First-principles data

At the DFT-r2SCAN level, Ba$_{2}$Au$_{3}$CuAs$_{4}$ (space group C222) shows a DOS near E$_{F}$ (about ±0.4 eV) of 0.352 states/eV per atom. At the DFT-r2SCAN level, NiRu$_{3}$Co$_{4}$Si$_{3}$Ge (space group Pm) shows an average distance from Ru to its 13 nearest neighbors of 2.631 Å and an average distance from Ni to its 13 nearest neighbors of 2.601 Å.